Simulation summary

formula; theory; remark; E_ad, free-atom reference (negative for exothermic adsorption) [eV]
lone W adatom on the Ta-alloyed Cu(100) surface, with Ta in 25% of top-layer sites; r²SCAN+rVV10; "this method missed its lab check on metal adatoms; a lower site may have been missed; the adatom is metastable, as it's lower once it enters or rearranges the surface; the adatom is partly embedded, or the surface buckles under it; the added element's arrangement is assumed"; -5.975